Simulation summary

We ran hybrid DFT (HSE06) on Nb₇Hf₂C₆ (P1) and found that its calculated band gap E_g is 0.00 eV.